Compound  Space group  System  Theory  Remark  Result
LiPd2Sn  Fm-3m  r2SCAN structure  hybrid DFT (HSE06)  the lattice has imaginary phonons at 295 K in one or more functionals  areal ballistic conductance for transport normal to the (001) plane 0.904 ×10¹⁵ S/m²; areal ballistic conductance for transport normal to the (110) plane 0.895 ×10¹⁵ S/m²; areal ballistic conductance for transport normal to the (111) plane 0.916 ×10¹⁵ S/m²
Sn2Li7  Cmmm  r2SCAN structure, axes c < a < b  DFT (r2SCAN)  -  areal ballistic conductance for transport normal to the (001) plane 0.205 ×10¹⁵ S/m²; areal ballistic conductance for transport normal to the (100) plane 0.139 ×10¹⁵ S/m²; areal ballistic conductance for transport normal to the (010) plane 0.0712 ×10¹⁵ S/m²; areal ballistic conductance for transport normal to the (110) plane 0.122 ×10¹⁵ S/m²; areal ballistic conductance for transport normal to the (101) plane 0.201 ×10¹⁵ S/m²; areal ballistic conductance for transport normal to the (011) plane 0.200 ×10¹⁵ S/m²
Pd5Ba  P6/mmm  r2SCAN structure  DFT-PBEsol  -  areal ballistic conductance for transport normal to the (0001) plane 0.785 ×10¹⁵ S/m²; areal ballistic conductance for transport normal to the (10-10) plane 0.550 ×10¹⁵ S/m²; areal ballistic conductance for transport normal to the (11-20) plane 0.554 ×10¹⁵ S/m²; areal ballistic conductance for transport normal to the (10-11) plane 0.753 ×10¹⁵ S/m²
Hf5Ir3  P63/mcm  r2SCAN structure  LAK  -  areal ballistic conductance for transport normal to the (0001) plane 0.458 ×10¹⁵ S/m²; areal ballistic conductance for transport normal to the (10-10) plane 0.275 ×10¹⁵ S/m²; areal ballistic conductance for transport normal to the (11-20) plane 0.276 ×10¹⁵ S/m²; areal ballistic conductance for transport normal to the (10-11) plane 0.413 ×10¹⁵ S/m²
L10 TiGa  P4/mmm  -  RPBE  not checked against measurements  areal ballistic conductance for transport normal to the (001) plane 0.617 ×10¹⁵ S/m²; areal ballistic conductance for transport normal to the (100) plane 0.771 ×10¹⁵ S/m²; areal ballistic conductance for transport normal to the (110) plane 0.829 ×10¹⁵ S/m²; areal ballistic conductance for transport normal to the (101) plane 0.748 ×10¹⁵ S/m²; areal ballistic conductance for transport normal to the (111) plane 0.809 ×10¹⁵ S/m²; mean ballistic G/A, averaged over all planes 0.762 ×10¹⁵ S/m²
hexagonal RuZrAs  -  r2SCAN structure  hybrid DFT (HSE06)  -  areal ballistic conductance for transport normal to the (0001) plane 0.537 ×10¹⁵ S/m²; areal ballistic conductance for transport normal to the (10-10) plane 0.282 ×10¹⁵ S/m²; areal ballistic conductance for transport normal to the (11-20) plane 0.280 ×10¹⁵ S/m²; areal ballistic conductance for transport normal to the (10-11) plane 0.488 ×10¹⁵ S/m²
RuYSi  Pnma  r2SCAN structure, axes b < a < c  DFT (r2SCAN)  -  areal ballistic conductance for transport normal to the (111) plane 0.496 ×10¹⁵ S/m²
Pt2Ta  Cmcm  r2SCAN structure, axes c < b < a  r2SCAN with spin–orbit coupling  -  areal ballistic conductance for transport normal to the (001) plane 0.511 ×10¹⁵ S/m²; areal ballistic conductance for transport normal to the (100) plane 0.378 ×10¹⁵ S/m²; areal ballistic conductance for transport normal to the (010) plane 0.470 ×10¹⁵ S/m²; areal ballistic conductance for transport normal to the (110) plane 0.461 ×10¹⁵ S/m²; areal ballistic conductance for transport normal to the (101) plane 0.488 ×10¹⁵ S/m²; areal ballistic conductance for transport normal to the (011) plane 0.455 ×10¹⁵ S/m²
AuMg2  Pnma  r2SCAN structure, axes b < a < c  hybrid DFT (HSE06)  -  areal ballistic conductance for transport normal to the (111) plane 0.720 ×10¹⁵ S/m²
delta-SnAu  P63/mmc  r2SCAN structure  hybrid DFT (HSE06)  -  areal ballistic conductance for transport normal to the (0001) plane 0.678 ×10¹⁵ S/m²; areal ballistic conductance for transport normal to the (10-10) plane 0.706 ×10¹⁵ S/m²; areal ballistic conductance for transport normal to the (11-20) plane 0.720 ×10¹⁵ S/m²; areal ballistic conductance for transport normal to the (10-11) plane 0.679 ×10¹⁵ S/m²
Tl5La3  Cmcm  r2SCAN structure, axes b < a < c  hybrid DFT (HSE06)  -  areal ballistic conductance for transport normal to the (001) plane 0.249 ×10¹⁵ S/m²; areal ballistic conductance for transport normal to the (100) plane 0.255 ×10¹⁵ S/m²; areal ballistic conductance for transport normal to the (010) plane 0.206 ×10¹⁵ S/m²; areal ballistic conductance for transport normal to the (110) plane 0.229 ×10¹⁵ S/m²; areal ballistic conductance for transport normal to the (101) plane 0.248 ×10¹⁵ S/m²; areal ballistic conductance for transport normal to the (011) plane 0.238 ×10¹⁵ S/m²
Sc3Rh5B2  P4/mbm  r2SCAN structure  DFT-PBEsol  -  areal ballistic conductance for transport normal to the (001) plane 0.578 ×10¹⁵ S/m²; areal ballistic conductance for transport normal to the (100) plane 0.309 ×10¹⁵ S/m²; areal ballistic conductance for transport normal to the (110) plane 0.286 ×10¹⁵ S/m²; areal ballistic conductance for transport normal to the (101) plane 0.573 ×10¹⁵ S/m²; areal ballistic conductance for transport normal to the (111) plane 0.566 ×10¹⁵ S/m²
Ni6Si2B  P-62m  r2SCAN structure  LAK  -  areal ballistic conductance for transport normal to the (0001) plane 0.853 ×10¹⁵ S/m²; areal ballistic conductance for transport normal to the (10-10) plane 0.520 ×10¹⁵ S/m²; areal ballistic conductance for transport normal to the (11-20) plane 0.537 ×10¹⁵ S/m²; areal ballistic conductance for transport normal to the (10-11) plane 0.785 ×10¹⁵ S/m²
Tl5Sr3  Cmcm  r2SCAN structure, axes b < a < c  LAK  -  areal ballistic conductance for transport normal to the (001) plane 0.275 ×10¹⁵ S/m²; areal ballistic conductance for transport normal to the (100) plane 0.221 ×10¹⁵ S/m²; areal ballistic conductance for transport normal to the (010) plane 0.218 ×10¹⁵ S/m²; areal ballistic conductance for transport normal to the (110) plane 0.233 ×10¹⁵ S/m²; areal ballistic conductance for transport normal to the (101) plane 0.249 ×10¹⁵ S/m²; areal ballistic conductance for transport normal to the (011) plane 0.253 ×10¹⁵ S/m²
LaPt  Cmcm  r2SCAN structure, axes a < c < b  DFT-PBEsol  -  areal ballistic conductance for transport normal to the (001) plane 0.778 ×10¹⁵ S/m²; areal ballistic conductance for transport normal to the (100) plane 0.610 ×10¹⁵ S/m²; areal ballistic conductance for transport normal to the (010) plane 0.532 ×10¹⁵ S/m²; areal ballistic conductance for transport normal to the (110) plane 0.620 ×10¹⁵ S/m²; areal ballistic conductance for transport normal to the (101) plane 0.727 ×10¹⁵ S/m²; areal ballistic conductance for transport normal to the (011) plane 0.745 ×10¹⁵ S/m²
AlYSi  Cmcm  r2SCAN structure, axes a < c < b  hybrid DFT (HSE06)  -  areal ballistic conductance for transport normal to the (111) plane 0.435 ×10¹⁵ S/m²
PdSn3  Cmce  r2SCAN structure, axes b < c < a  DFT (r2SCAN)  -  areal ballistic conductance for transport normal to the (111) plane 0.395 ×10¹⁵ S/m²
C15 Cr2Ta  -  r2SCAN structure  r2SCAN with spin–orbit coupling  -  areal ballistic conductance for transport normal to the (001) plane 0.709 ×10¹⁵ S/m²; areal ballistic conductance for transport normal to the (110) plane 0.717 ×10¹⁵ S/m²; areal ballistic conductance for transport normal to the (111) plane 0.711 ×10¹⁵ S/m²
Hf3P2  Pnma  r2SCAN structure, axes b < c < a  DFT (r2SCAN)  -  areal ballistic conductance for transport normal to the (001) plane 0.267 ×10¹⁵ S/m²; areal ballistic conductance for transport normal to the (100) plane 0.255 ×10¹⁵ S/m²; areal ballistic conductance for transport normal to the (010) plane 0.235 ×10¹⁵ S/m²; areal ballistic conductance for transport normal to the (110) plane 0.240 ×10¹⁵ S/m²; areal ballistic conductance for transport normal to the (101) plane 0.268 ×10¹⁵ S/m²; areal ballistic conductance for transport normal to the (011) plane 0.243 ×10¹⁵ S/m²
Zn17Lu2  R-3m  r2SCAN structure  DFT (r2SCAN)  -  areal ballistic conductance for transport normal to the (0001) plane 0.396 ×10¹⁵ S/m²; areal ballistic conductance for transport normal to the (10-10) plane 0.389 ×10¹⁵ S/m²; areal ballistic conductance for transport normal to the (11-20) plane 0.385 ×10¹⁵ S/m²; areal ballistic conductance for transport normal to the (10-11) plane 0.396 ×10¹⁵ S/m²
CsCl-type HgLi  -  r2SCAN structure  DFT-PBEsol  -  areal ballistic conductance for transport normal to the (001) plane 0.770 ×10¹⁵ S/m²; areal ballistic conductance for transport normal to the (110) plane 0.818 ×10¹⁵ S/m²; areal ballistic conductance for transport normal to the (111) plane 0.866 ×10¹⁵ S/m²
Na3AgIn2  Fd-3m  r2SCAN structure  DFT-PBEsol  -  areal ballistic conductance for transport normal to the (001) plane 0.220 ×10¹⁵ S/m²; areal ballistic conductance for transport normal to the (110) plane 0.223 ×10¹⁵ S/m²; areal ballistic conductance for transport normal to the (111) plane 0.213 ×10¹⁵ S/m²
Heusler YAu2In  Fm-3m  r2SCAN structure  r2SCAN with spin–orbit coupling  -  areal ballistic conductance for transport normal to the (001) plane 0.608 ×10¹⁵ S/m²; areal ballistic conductance for transport normal to the (110) plane 0.608 ×10¹⁵ S/m²; areal ballistic conductance for transport normal to the (111) plane 0.641 ×10¹⁵ S/m²
ullmannite-type NiSbSe  -  r2SCAN structure  hybrid DFT (HSE06)  -  areal ballistic conductance for transport normal to the (001) plane 0.326 ×10¹⁵ S/m²; areal ballistic conductance for transport normal to the (110) plane 0.299 ×10¹⁵ S/m²; areal ballistic conductance for transport normal to the (111) plane 0.306 ×10¹⁵ S/m²
RuTaSi  Ima2  r2SCAN structure, axes c < a < b  r2SCAN with spin–orbit coupling  -  areal ballistic conductance for transport normal to the (001) plane 0.163 ×10¹⁵ S/m²; areal ballistic conductance for transport normal to the (100) plane 0.443 ×10¹⁵ S/m²; areal ballistic conductance for transport normal to the (010) plane 0.174 ×10¹⁵ S/m²; areal ballistic conductance for transport normal to the (110) plane 0.385 ×10¹⁵ S/m²; areal ballistic conductance for transport normal to the (101) plane 0.317 ×10¹⁵ S/m²; areal ballistic conductance for transport normal to the (011) plane 0.172 ×10¹⁵ S/m²
FeB-type PtY  -  r2SCAN structure, axes b < c < a  DFT-PBEsol  -  areal ballistic conductance for transport normal to the (111) plane 0.472 ×10¹⁵ S/m²
Pt5SiSb  P4/mmm  r2SCAN structure  LAK  -  areal ballistic conductance for transport normal to the (001) plane 0.561 ×10¹⁵ S/m²; areal ballistic conductance for transport normal to the (100) plane 0.376 ×10¹⁵ S/m²; areal ballistic conductance for transport normal to the (110) plane 0.419 ×10¹⁵ S/m²; areal ballistic conductance for transport normal to the (101) plane 0.443 ×10¹⁵ S/m²; areal ballistic conductance for transport normal to the (111) plane 0.429 ×10¹⁵ S/m²
BaSi  Cmcm  r2SCAN structure, axes c < a < b  r2SCAN with spin–orbit coupling  -  areal ballistic conductance for transport normal to the (111) plane 0.123 ×10¹⁵ S/m²
AlTi3N  Pm-3m  r2SCAN structure  LAK  the lattice has imaginary phonons at 295 K in one or more functionals  areal ballistic conductance for transport normal to the (001) plane 0.381 ×10¹⁵ S/m²; areal ballistic conductance for transport normal to the (110) plane 0.369 ×10¹⁵ S/m²; areal ballistic conductance for transport normal to the (111) plane 0.374 ×10¹⁵ S/m²
AlRhLi2  F-43m  -  DFT (r2SCAN)  not checked against measurements  areal ballistic conductance for transport normal to the (001) plane 0.804 ×10¹⁵ S/m²; areal ballistic conductance for transport normal to the (110) plane 0.760 ×10¹⁵ S/m²; areal ballistic conductance for transport normal to the (111) plane 0.766 ×10¹⁵ S/m²; mean ballistic G/A, averaged over all planes 0.780 ×10¹⁵ S/m²
FeScB4  Pbam  r2SCAN structure, axes c < a < b  LAK  -  areal ballistic conductance for transport normal to the (111) plane 0.269 ×10¹⁵ S/m²
SnCuLa  P63/mmc  r2SCAN structure  DFT-PBEsol  -  areal ballistic conductance for transport normal to the (0001) plane 0.0955 ×10¹⁵ S/m²; areal ballistic conductance for transport normal to the (10-10) plane 0.172 ×10¹⁵ S/m²; areal ballistic conductance for transport normal to the (11-20) plane 0.176 ×10¹⁵ S/m²; areal ballistic conductance for transport normal to the (10-11) plane 0.167 ×10¹⁵ S/m²